Calculated properties

r2SCAN predicts that nickel hydride (Ni₃H₄) (space group Pm-3m, no. 221) has a pressure coefficient of the highest zone-center phonon frequency of 9.59 cm⁻¹ per GPa, a mode Grüneisen parameter of the highest-frequency zone-center phonon of 1.81, a lowest mode Grüneisen parameter among Γ-point phonons above 50 cm⁻¹ of 0.23, a bulk modulus from hydrostatic compression of 187 GPa and a highest Γ-point phonon frequency without LO–TO splitting of 990 1/cm.